Computed values

Within DFT (r2SCAN), Bi₄Ga₄CdTe (No. 160) is found to have a lowest optical phonon at the zone centre (negative if imaginary) of 22.43 cm⁻¹. RuMo₂NbN₄ (No. 156) was studied in PET-MAD-S 1.6 (machine-learned potential), where its lowest optical phonon at the zone centre (negative if imaginary) equals 114.7 cm⁻¹. GaInTe₂ (No. 140) was studied in DFT (LDA), where its lowest optical phonon at the zone centre (negative if imaginary) equals -45.31 cm⁻¹. Within hybrid DFT (HSE06), Cu₃Ti₃SiGe₂ (No. 189) is found to have a lowest optical phonon at the zone centre (negative if imaginary) of 133.4 cm⁻¹. Within PET-OMat-S (machine-learned potential), ZnAuLaSb₂ (No. 156) is found to have a lowest optical phonon at the zone centre (negative if imaginary) of 51.75 cm⁻¹. Within DFT-PBEsol, BiIn (No. 129) (ε_biax = +2.4% in the (001) plane) is found to have a lowest optical phonon at the zone centre (negative if imaginary) of 35.01 cm⁻¹. Within rVV10, TiZrSe₃Te (No. 156) is found to have a lowest optical phonon at the zone centre (negative if imaginary) of 25.07 cm⁻¹. Within DFT-PBEsol, PbCdGeO₄ (No. 26) (ε_biax = -0.8% in the (100) plane) is found to have a lowest optical phonon at the zone centre (negative if imaginary) of 55.53 cm⁻¹. BaMgCu2 (R-3m) (on the lattice of BaMgAu2) was studied in DFT (r2SCAN), where its lowest optical phonon at the zone centre (negative if imaginary) equals 55.28 cm⁻¹. CaO₂ (No. 71) was studied in vdW-DF2, where its lowest optical phonon at the zone centre (negative if imaginary) equals 217.9 cm⁻¹. V₂TiSi₂C₅ (No. 156) (keeping the TiNb₂Si₂C₅ lattice) was studied in hybrid DFT (HSE06), where its lowest optical phonon at the zone centre (negative if imaginary) equals 90.71 cm⁻¹. CdMg2SeTe2 (C222) was studied in SevenNet-l3i5 (machine-learned potential), where its lowest optical phonon at the zone centre (negative if imaginary) equals 29.89 cm⁻¹.